Computed values

tetragonal SrPbZr2O6 (P4/mmm, no. 123) by DFT-LDA (remark: doubtful: it includes the strain energy of another functional's geometry) -> formation energy -3.19 eV atom⁻¹
orthorhombic TiSiGe (Pnma, no. 62) by GGA-PBEsol -> formation energy -0.41 eV atom⁻¹